DFT results

We ran DFT-r2SCAN on SrOsTeO6 [P312] and found that its electron mass (in the ab plane) is 3.5 m_e.
When Am3Cr4LaO12 [Pm, no. 6] is calculated with r²SCAN+U, the electron mass (at 7° from the normal to the bc plane) is 5.0 m_e, the electron mass (along b) is 6.9 m_e and the electron mass (at 7° from c) is 8.0 m_e.
We ran r²SCAN+U on VTaScO6 [P4_2nm, no. 102] and found that its electron mass (in the ab plane) is 5.6 m_e and its electron mass (along c) is 2.8 m_e.
We ran r²SCAN+rVV10 on Pu2Tl3KSe6 [C2/m, no. 12] and found that its electron mass (along b) is 11 m_e and its electron mass (at 6° from the normal to the bc plane) is 18 m_e.
When ordered LiHf0.5Ti0.5IrSn [P-4m2, no. 115] is calculated with DFT-r2SCAN, the electron mass (in the ab plane) is 1.3 m_e and the electron mass (along c) is 0.83 m_e.
When CdPbSrO2Cl2 [Cm, no. 8] is calculated with DFT-r2SCAN, the electron mass (along b) is 0.59 m_e, the electron mass (at 4° from a) is 0.87 m_e and the electron mass (at 4° from the normal to the ab plane) is 5.9 m_e.
When RbCu2ThCl8 [P-1] is calculated with r²SCAN+rVV10, the electron mass (at 12° from [101]) is 8.8 m_e and the electron mass (at 26° from [10−1]) is 37 m_e.
When K4IrO5 [I4] is calculated with DFT-r2SCAN, the electron mass (in the ab plane) is 15 m_e and the electron mass (along c) is 0.68 m_e.
We ran DFT-r2SCAN on NbLiSe3 [Cc, no. 9] and found that its electron mass (at 3° from c) is 1.3 m_e, its electron mass (along b) is 3.1 m_e and its electron mass (at 3° from the normal to the bc plane) is 5.4 m_e.
We ran r²SCAN+rVV10 on C24H14O4 [P-1, no. 2] and found that its electron mass (at 6° from [110]) is 1.9 m_e, its electron mass (at 2° from [1−10]) is 8.5 m_e and its electron mass (at 2° from the normal to the ab plane) is 12 m_e.
When RuTl2Br2Cl4 [C2/m, no. 12] is calculated with r²SCAN+rVV10, the electron mass (at 8° from c) is 1.7 m_e, the electron mass (along b) is 3.4 m_e and the electron mass (at 8° from the normal to the bc plane) is 4.5 m_e.
We ran r²SCAN+rVV10 on AlCu2BiSe4 [I-42m, no. 121] and found that its electron mass (in the ab plane) is 0.50 m_e and its electron mass (along c) is 1.9 m_e.
When BeSrAsF [P4/nmm, no. 129] is calculated with DFT-r2SCAN, the electron mass (in the ab plane) is 0.35 m_e and the electron mass (along c) is 2.3 m_e.
We ran r²SCAN+rVV10 on Zr(HPO4)2·H2O [P21/c] and found that its electron mass (along a) is 5.3 m_e and its electron mass (along b) is 9.2 m_e.
When CaAg2F12 [P-4m2] is calculated with r²SCAN+rVV10, the electron mass (in the ab plane) is 1.6 m_e and the electron mass (along c) is 1.1 m_e.
When RuInF6 [R-3, no. 148] is calculated with DFT-r2SCAN, the electron mass (along c) is 33 m_e.
We ran r²SCAN+U on VP2O7 [P-1, no. 2] and found that its electron mass (at 4° from a) is 3.4 m_e, its electron mass (at 7° from the normal to the ab plane) is 11 m_e and its electron mass (at 16° from b) is 27 m_e.
We ran r²SCAN+rVV10 on InHg2TlCl4 [P1, no. 1] and found that its electron mass (at 7° from the normal to the ab plane) is 0.59 m_e, its electron mass (at 3° from a) is 0.95 m_e and its electron mass (at 9° from b) is 2.8 m_e.
When TcCeH4 [Ama2, no. 40] is calculated with DFT-r2SCAN, the electron mass (along c) is 0.26 m_e and the electron mass (along a) is 6.2 m_e.
When CaK2I2Br2 [Immm, no. 71] is calculated with r²SCAN+rVV10, the electron mass (along a) is 0.32 m_e, the electron mass (along b) is 0.71 m_e and the electron mass (along c) is 1.2 m_e.
We ran DFT-r2SCAN on AlTlGeO4 [P31c, no. 159] and found that its electron mass (in the ab plane) is 0.85 m_e and its electron mass (along c) is 0.78 m_e.
We ran r²SCAN+rVV10 on C10H8CdClN3S [P-1, no. 2] and found that its electron mass (at 16° from the normal to the bc plane) is 2.0 m_e and its electron mass (along b) is 2.6 m_e.
We ran r²SCAN+rVV10 on C7H8BiBr3Te [P2_1/c, no. 14] and found that its electron mass (along a) is 0.79 m_e and its electron mass (along b) is 1.5 m_e.
We ran DFT-r2SCAN on Hf2KN3 [Cmcm, no. 63] and found that its electron mass (along b) is 0.17 m_e, its electron mass (along c) is 0.26 m_e and its electron mass (along a) is 17 m_e.
We ran r²SCAN+rVV10 on HfK4S4 [P-1, no. 2] and found that its electron mass (at 19° from [1−1−1]) is 0.50 m_e, its electron mass (at 9° from [110]) is 0.59 m_e and its electron mass (at 5° from [1−11]) is 0.67 m_e.
When Rb2SrPuO4 [P2/m] is calculated with DFT-r2SCAN, the electron mass (at 17° from a) is 2.2 m_e, the electron mass (along b) is 6.4 m_e and the electron mass (at 17° from the normal to the ab plane) is 8.2 m_e.
When PmAsO4 [I4_1/amd, no. 141] is calculated with DFT-r2SCAN, the electron mass (in the ab plane) is 0.48 m_e and the electron mass (along c) is 0.49 m_e.
When C28H36N2O4S2 [P-1, no. 2] is calculated with r²SCAN+rVV10, the electron mass (at 5° from b) is 1.3 m_e and the electron mass (at 6° from the normal to the bc plane) is 5.0 m_e.
We ran r²SCAN+rVV10 on OsHCl6 [P-1, no. 2] and found that its electron mass (at 4° from c) is 2.6 m_e, its electron mass (at 8° from b) is 7.0 m_e and its electron mass (at 6° from the normal to the bc plane) is 17 m_e.
When Sr2B5O10H [P2_1/c, no. 14] is calculated with DFT-r2SCAN, the electron mass (along b) is 0.57 m_e, the electron mass (at 8° from the normal to the ab plane) is 0.79 m_e and the electron mass (at 8° from a) is 0.86 m_e.
We ran r²SCAN+rVV10 on C13H10O3 [P-1, no. 2] and found that its electron mass (at 14° from the normal to the ab plane) is 4.7 m_e, its electron mass (at 18° from [1−10]) is 17 m_e and its electron mass (at 14° from [110]) is 34 m_e.
When NpGeBr6 [C2/m] is calculated with r²SCAN+rVV10, the electron mass (at 11° from a) is 2.7 m_e and the electron mass (at 11° from the normal to the ab plane) is 25 m_e.